First-principles data

* shorted thin-film capacitor of wurtzite-structured Al0.86Sc0.14N(0001) with Nb-terminated NbN(111) as top and bottom electrodes, 8 cation layers thick, ordered alloy with zigzag minority-cation chains, rock-salt NbN strained to match the film, abrupt single-domain model, interface with the polarization pointing away from it: r2SCAN+rVV10 (remark: not checked against measurements) areal density of N(film)–Nb(electrode) contacts 18.1 per nm², minimum d(N–Nb) across the interface (film N, electrode Nb) 2.10 angstrom, mean interfacial bond length between film N and electrode Nb 2.35 angstrom, areal density of Al(film)–Nb(electrode) contacts 19.7 per nm², minimum d(Al–Nb) across the interface (film Al, electrode Nb) 2.70 angstrom, mean interfacial bond length between film Al and electrode Nb 3.04 angstrom